Crystal  Symmetry  Case  Functional  Remark  ΔE vs. ferromagnetic start [meV per Cr atom]
CrGaBr2F  P4/mmm, #123  treated as non-magnetic  WC  doubtful: it includes the strain energy of another functional's geometry  1898